Computed values

* A-Dy<sub>2</sub>O<sub>3</sub>, fixed Pm<sub>2</sub>O<sub>3</sub> cell: LDA density of states within about 0.2 eV of the Fermi level 5.550 states/eV per atom, spin polarisation near the Fermi level -100 %, largest spin moment on one atom 4.859 μB
* zinc-blende CdSe in F-43m, #216: MACE-MPA-0+D3(BJ) (machine-learned potential) (remark: without LO-TO splitting) highest zone-center phonon 158 cm⁻¹; vs lab value: zone-centre TO phonon = 169 cm⁻¹ (zincblende, 300 K)